DFT results

tin platinum selenide (SnPt2Se6) in P-31m, atomically thin sheet, 2L | r2SCAN | hole mass (harmonic mean over directions): 0.997 m_e
Ta-Cu compound TaCu2 in P6/mmm, (11-20)-oriented surface, t_film = 6.3 Å | rev-vdW-DF2 | density of states within about 0.2 eV of the Fermi level: 0.924 states/eV per atom
ordered Cd0.5Hg0.5Te in P3m1, Au_Hg center (site 2 of 2), 1 of 8 replaced | r2SCAN (remark: doubtful) | net spin moment of the cell: 0.434 μB | largest spin moment on one atom: 0.053 μB
ordered Sc0.2In0.6Ga0.2N in R3m | rMS-RPBEl (remark: doubtful: it includes the strain energy of another functional's geometry) | formation energy: -0.16 eV/atom
ordered In0.6Al0.4P0.8Sb0.2 in R3m | r2SCAN | mean electron effective mass: 0.11 m_e
yttrium scandium tantalum oxide (YScTa2O8) in C2, P_O center (site 4 of 4), 1 of 16 replaced | AM05 | net spin moment of the cell: 1 μB | largest spin moment on one atom: 0.511 μB
AlIn2PAs2 in I-4m2 | PBEsol | transverse speed of sound in a polycrystal: 2.606 km/s | elastic Debye temperature: 294.3 K
FeNaSO4F in P-1 | HSE06 | calculated gap between filled and empty levels: 4.364 eV | largest spin moment on one atom: 3.536 μB
potassium iridium sulfide (KIrS2) in R-3m, V_K^× center, 28-atom host supercell, chemical potentials taken from the elemental phases | HSE06 (remark: doubtful: it includes the strain energy of another functional's geometry) | formation energy: 2.24 eV
In2Te2S3 in C2/m | r2SCAN+D3(BJ) | hole mass (harmonic mean over directions): 0.246 m_e
ordered Cu2ZnSi0.5Ge0.5Se4 in Amm2 | PBEsol | reflectance at 589 nm: 29.28 % | refractive index at 589 nm: 3.154 | extinction coefficient at 589 nm: 0.765 | refractive index at 193 nm: 2.073 | extinction coefficient at 193 nm: 2.249
La-Ir-In-Sn compound La3IrIn3Sn2 in P-62m, Y_La center, 11.1% Y-doped | r2SCAN+SOC | density of states within about 0.4 eV of the Fermi level: 0.357 states/eV per atom
Pd-Ni-Ga compound Pd3NiGa4 in R3 | WC | formation energy: -0.59 eV/atom
gold silver indium antimonide (Au7AgIn2Sb2) in I4/mmm, Pb_Sb center, 1 of 4 replaced | SOGGA11 | density of states within about 0.4 eV of the Fermi level: 0.399 states/eV per atom
Mg-Y-Rh compound MgYRh in P-62m | r2SCAN | formation energy: -0.67 eV/atom
Ba2GaTe4 in P21/m, Bi substituting for Te (site 2 of 3), 1 in 16 | PBEsol (remark: doubtful: the k-mesh, or the interpolation on it, may be too coarse) | substitution energy: 2.00 eV
Cu3AsS4 in Pmn21, Mg_As center, 25% Mg-doped | PBEsol | density of states within about 0.4 eV of the Fermi level: 0.438 states/eV per atom
Co-Cu-Al compound CoCuAl2 in Fm-3m, V_Co^× center, supercell size: 32 atoms | r2SCAN | mean outward shift of the defect site's first shell of neighbours: 0.009 Å | largest shift of a host atom: 0.022 Å
Hf-Ni-Au compound Hf2Ni2Au in P4/mbm | SCAN+rVV10 (remark: doubtful: it includes the strain energy of another functional's geometry) | formation energy: -0.70 eV/atom
Zn6S5Se (100) surface in C2, t_film = 5.7 Å | PET-OMat-S (machine-learned potential) | surface energy: 0.44 J/m2
Mn-Ga compound Mn2Ga5, film with its surfaces parallel to the (100) planes, thickness of about 9 Å, with substitution of the outermost Ga by Al | PBEsol | calculated band gap: 0.00 eV
B1 InP, Ir_In center, 25% Ir-doped | HSE06 | density of states within about 0.4 eV of the Fermi level: 0.254 states/eV per atom
Al3Ga3Sb2PAs3 in Cm | PET-OMAD-S (machine-learned potential) | shear modulus (Hill average): 34.94 GPa | Young's modulus (Hill average): 88.16 GPa | highest zone-centre vibration of the computed cell: 368.2 cm⁻¹ | energy of mixing from GaAlPAs and GaAlSbAs in the R3m structure: 0.086 meV/atom | Poisson's ratio (Hill average): 0.262 | Vickers hardness (empirical estimate): 5.276 GPa
RhTeS2 in R-3m | PBEsol | formation energy: -0.35 eV/atom
YHBrI in P-3m1, atomically thin sheet, 3L | LDA | mean electron effective mass: 1.16 m_e
Hf-Cr-In compound Hf2CrIn in P4/mmm | PBEsol | volume: 18.5 Å³/atom
Mo-Ru-Ni compound Mo2Ru3Ni in P-6m2, (11-20)-oriented surface, t_film = 5.4 Å | PBEsol | work function: 4.38 eV
hafnium tungsten iridium oxide (Hf2WIrO8) in Cmmm | MGGAC (remark: doubtful: a missing or small moment may come from starting with too little spin, or none) | largest spin moment on one atom: 0.000 μB
Hf3Ta4C7 in C2/m, neutral Ta-on-Hf antisite (site 2 of 2), 42-atom cell, from the pure elements | r2SCAN+SOC (remark: doubtful: it includes the strain energy of another functional's geometry) | formation energy: 0.53 eV
lanthanum titanium aluminum oxide (La3TiAl2O9) in Cmmm, V_Al^× center, 30-atom host supercell, chemical potentials taken from the elemental phases | r2SCAN | formation energy: 6.20 eV
barium palladium copper phosphide (Ba2PdCuP2) in P-6m2 | r2SCAN | volume: 23.9 Å³/atom
TaNbW2C3 in R3m, neutral W-on-Nb antisite, 28-atom cell | r2SCAN | mean outward shift of the defect site's first shell of neighbours: -0.021 Å | largest shift of a host atom: 0.042 Å